Calculated properties

hybrid DFT (HSE06) predicts that Ba3PtPd8 in R-3m, No. 166 has a theoretical band gap of 0.00 eV.